Calculated properties

compound	theory	remark	harmonic heat capacity (500 K) [J/(g K)]	harmonic heat capacity (600 K) [J/(g K)]
a-Mo0.58Cu0.23Zr0.19	r²SCAN	a learned potential made the glass	0.279	0.281